Simulation summary

When SOCl2 adsorbate on a clean NiAl(110) substrate (coverage 1.08 per nm², reacted: split into SO (on Al and Ni) and 2 × Cl (on Al and Ni), 2 S-Cl bonds opened) is calculated with r2SCAN+rVV10 (remark: this method missed its lab check; other products may be lower), the reactive adsorption energy from the gas (negative if exothermic) is -5.06 eV.
We ran r2SCAN meta-GGA on wurtzite GaN with Zn on 8.33% of the cation sites and Si on 8.33% of the cation sites (stress-free, one quasi-random Ga40Zn4Si4N48 cell) (remark: not checked against measurements) and found that its electromechanical coupling kt² is 1.2 %.
We ran HSE06-D3(BJ)//r2SCAN+rVV10 on the reaction InH2* + F* → In vacancy + InH2F(g) at a top In atom (originally bonded to 6 F) on InF3(01-12) (1.17 nm² surface cell) (remark: not checked against measurements; a state may be metastable) and found that its desorption energy of the etch product is 3.34 eV.
We ran r2SCAN meta-GGA on an O atom (bonded to 1 In and 3 Zn; 3.23 Å from the defect) at an O vacancy holding one H (charge -1; as H on metal; the missing O was bonded to 1 In and 2 Ga; nearest metals Ga at 1.5 Å, Zn at 1.6 Å, Zn at 2.3 Å, Ga at 2.5 Å and Ga at 3.0 Å) in am-InGaZnO4 (remark: such values missed their lab check; a learned potential made the glass; metals trap two of the electrons, and in HSE06 such forms are almost never as stable as charge +1) and found that its quadrupole coupling C_Q of ¹⁷O is -1.75 MHz and its field-gradient asymmetry η is 0.65.
When tetrakis(dimethylamido)molybdenum adsorbed on a full inhibitor layer of bis(dimethylamino)dimethylsilane (bound by SiMe2(NMe2)2 → SiC4H12N* + C2H6N*; 1.1 per nm²), less one molecule per cell, on pristine TiN(100) (1.78 nm² supercell) is calculated with rev-vdW-DF2//r2SCAN+rVV10 (remark: not checked against measurements), the molecular adsorption energy (negative if bound) is -2.56 eV.
When N2H4 on Si0.5Ge0.5(100) where every dimer has OH on its Si atom and H on its Ge atom, these alternating sides along the row (adsorbed as the whole molecule, 0.82 per square nanometre) is calculated with RPBE-D3//r2SCAN+rVV10 (remark: not checked against measurements; one random arrangement of the alloy), the adsorption energy (negative if bound) is -0.75 eV.
We ran RPBE on r2SCAN geometries on the γ-line for a rigid shift of 1/3[2-1-10] on the (01-10) plane of molybdenum phosphide (space group P-6m2) (remark: not checked against measurements) and found that its unstable stacking fault energy (relaxed only along the normal) is 1769 mJ/m².
We ran LC-ωPBE-D3(BJ)/SMD//B3LYP-D4 on H3PO4 attack on a GeCl(OH)2-OGeH3 cluster representing GeO2 with Ge–O bond rupture in aqueous medium (3 additional explicit water molecules, 1 M etchant, associative mechanism) (remark: this method missed its lab check; in ωB97M-V/SMD it lies below a neighboring minimum, so is no barrier from that side) and found that its Gibbs energy of the third transition state relative to the separated reactants (Ge-O breaks, 25 °C) is 28.4 kJ/mol.
When the gas-phase ion-pair formation e⁻ + TiCl3(NMe2) → TiCl3⁻ + NMe2⁺ + e⁻ is calculated with ωB97M-V//ωB97X-D3(BJ) (remark: not checked against measurements; a ground state's spin is unsure; the ion is taken intact, though it has a lower isomer), the thermochemical threshold energy at 0 K is 9.53 eV.
We ran RPBE on a single Co adatom on Co(0001) with a 3:1 Co:Sn mixed surface layer (remark: the added element's arrangement is assumed) and found that its distance to the nearest Co atom (at its lowest site) is 2.30 Å, its height above the clean surface's outermost atom (at its lowest site) is 0.85 Å, its Bader charge (at its lowest site) is 0.00 e and its magnitude of its Hirshfeld spin moment (at its lowest site) is 1.95 μB.
We ran ωB97M-V//ωB97X-D3(BJ) on the gas-phase dissociation SnEt⁺ → Sn⁺ + C2H5 (remark: not checked against measurements) and found that its dissociation energy at 0 K is 2.42 eV.
We ran dielectric-dependent range-separated hybrid r2SCAN on the H adatom on free-standing penta-PdSe2 monolayer and found that its most stable charge with Fermi level in mid gap is 0.00 e, its highest stable charge is 1 e and its lowest stable charge is -1 e.
We ran detailed balance with unit sticking on optB88-vdW//rev-vdW-DF2 on SiCl2I2 adsorbed on Si-terminated C49-TiSi2(021) (axes a < c < b) (remark: the same calculation in rev-vdW-DF2 missed its lab check on binding energies) and found that its log10 of the desorption rate constant in s⁻¹ (200 °C) is 10.1, its log10 of the desorption rate constant in s⁻¹ (300 °C) is 11.2 and its log10 of the desorption rate constant in s⁻¹ (400 °C) is 11.9.
When the reaction O-H* + SiHCl3 → O-SiCl3* + H2 on amorphous Al2O3 with 7.2 OH per nm² (1.11 nm² cell) is calculated with optB88-vdW//r2SCAN+rVV10 (remark: r2SCAN+rVV10 missed its lab check on barriers; a higher saddle may lie on the way; one patch of a glass that a learned potential made; other bonds change too; the slab has a lower form), the transition-state energy (relative to the separated reactants) is -0.32 eV.
When gaseous Mo(C2H4)(CO)3⁺ (cation of: tricarbonyl(ethylene)molybdenum) is calculated with ωB97M-V//ωB97X-D3(BJ), the ground-state spin multiplicity is 2.
When a Ge atom (bonded to 2 O at 1.75 to 1.76 Å and 2 Ge at 2.41 to 2.42 Å; 2.5 Å into the Ge from the interface) in a stack of structural model 2 of GeO2 on (001)-oriented Ge is calculated with PBEsol ΔSCF on HSE06 geometries (remark: atoms' shifts narrowly missed their lab check; one small model of the interface), the core-level Ge 2p binding-energy shift (relative to the mean line inside the Ge) is 0.52 eV, the initial-state part of the Ge 2p shift (relative to the mean line inside the Ge) is -0.11 eV and the final-state (screening) part of the Ge 2p shift (relative to the mean line inside the Ge) is 0.63 eV.
When an ordered substitutional alloy with B occupying 1/16 of the Si sites in silicon (space group Fd-3m) (electrically neutral F-43m cell of Si15B, shear loading along [11-2] on (111), fully relaxed apart from the imposed shear) is calculated with HSE06 on r2SCAN geometries (remark: on a coarse k-mesh that may miss the band edges), the band gap (from the highest filled to the lowest empty level, so zero if the guest adds carriers, at r2SCAN's highest stress) is 0.00 eV.
We ran r2SCAN+rVV10 on rescaled r2SCAN geometries on O in an interstitial position in vanadium (space group Im-3m) (most favorable site, O 6-fold coordinated to V, μ_O referenced to H2O consumed and H2 formed) (remark: the same calculation in r2SCAN missed its lab check on heats of solution; run without spin, though r2SCAN would give the crystal moments) and found that its solution energy (without zero-point energy) is -2.43 eV and its solution energy (with zero-point energy from r2SCAN) is -2.64 eV.
We ran r2SCAN meta-GGA on Ru on Li's site in ferroelectric LiTaO3 (space group R3c) and found that its distance from the Ru atom to its nearest neighbour, O (charge +5) is 1.84 Å, its displacement of the Ru atom from the lattice site (charge +5) is 0.22 Å, its distance from the Ru atom to its nearest neighbour, O (charge +4) is 1.94 Å, its displacement of the Ru atom from the lattice site (charge +4) is 0.23 Å, its distance from the Ru atom to its nearest neighbour, O (charge +3) is 1.97 Å and its displacement of the Ru atom from the lattice site (charge +3) is 0.27 Å.
When the bond-cleaving attack of HF, accompanied by H3PO4, on the Si–N bond of the Si3N4 cluster model Si(NH2)2F-NHSiH3 in water (associative route in 1 M pre-associated etchant with 3 extra explicit solvent waters) is calculated with ωB97M-V/SMD//B3LYP-D4 (remark: this method missed its lab check), the electronic energy of the third intermediate relative to the separated reactants (adduct) is -171.9 kJ/mol, the electronic energy of the fourth transition state relative to the separated reactants (2 H transfers) is -151.7 kJ/mol, the electronic energy of the fourth intermediate relative to the separated reactants (adduct) is -222.6 kJ/mol, the electronic energy of the fifth transition state relative to the separated reactants (Si-N breaks) is -170.3 kJ/mol and the electronic energy of the product complex relative to the separated reactants is -189.8 kJ/mol.
When one HF molecule on free-standing graphene with a single-ring six-atom vacancy cluster edged by 6 C-H groups (one H per rim carbon) is calculated with HSE06-D3(BJ) on r2SCAN+rVV10 geometries (remark: r2SCAN+rVV10 missed its lab check on the few such cases measured), the adsorption energy (in its physisorption well, negative if bound) is -0.171 eV.
When an N vacancy near the interface of pseudomorphic Al0.25Ga0.75N on GaN(0001) (3.6 Å into the GaN from interface 2, the N face, (000-1), of GaN against Al0.25Ga0.75N, at a site bonded to 4 Ga) is calculated with TASK (remark: one site in one model; one charge is only metastable; the same calculation in HSE06 missed its lab check), the transition level above valence band of GaN (+3/+1) is -0.03 eV and the transition level above valence band of GaN (+2/+1) is -0.13 eV.
We ran r2SCAN ΔSCF on r2SCAN+rVV10 geometries on a Hf atom (bonded to O and 11 C, and to O of the surface) of intact adsorbed Hf(MeCp)2Me(OMe) on hydroxylated monoclinic HfO2(-111), with 2.3 terminal OH and 2.3 bridging OH per nm² (coverage 0.76 per nm²) (remark: not checked against measurements; less sure for a transition metal in a compound) and found that its core-level Hf 4f7/2 binding-energy shift (relative to Hf bonded to O and 11 C in gaseous Hf(MeCp)2Me(OMe)) is 0.23 eV, its initial-state part of the Hf 4f7/2 shift (relative to Hf bonded to O and 11 C in gaseous Hf(MeCp)2Me(OMe)) is 1.24 eV and its final-state (screening) part of the Hf 4f7/2 shift (relative to Hf bonded to O and 11 C in gaseous Hf(MeCp)2Me(OMe)) is -1.01 eV.
We ran r2SCAN+rVV10//rev-vdW-DF2 on MoOBr2 adsorbed on Mo(111) (remark: the same calculation in rev-vdW-DF2 missed its lab check on binding energies) and found that its harmonic free energy of adsorption at 10 Pa (200 °C) is -5.46 eV, its harmonic free energy of adsorption at 10 Pa (300 °C) is -5.15 eV and its harmonic free energy of adsorption at 10 Pa (400 °C) is -4.85 eV.